CaMo2O4 (#227) by r2SCAN+U+rVV10 => formation enthalpy -2.36 eV per atom
Ga3BN4 (#8) by r2SCAN => formation enthalpy -0.56 eV per atom
GdAlO3 perovskite (Pnma) by r2SCAN => formation enthalpy -3.59 eV per atom [lab value: formation enthalpy -1785 kJ/mol, or -3.7001 eV/atom (perovskite, 298 K)]
Sr2VCl6 (C2/m) by r2SCAN+U+rVV10 => formation enthalpy -2.36 eV per atom
Rb2Te3 (#62) by r2SCAN+rVV10 => formation enthalpy -0.87 eV per atom
Hf2Sb3Te (#8) by r2SCAN+rVV10 => formation enthalpy -0.60 eV per atom
MgScAlO4 (R3m) by r2SCAN+rVV10 => formation enthalpy -3.42 eV per atom
Sc8CoCu2 (C2/m) by r2SCAN => formation enthalpy -0.16 eV per atom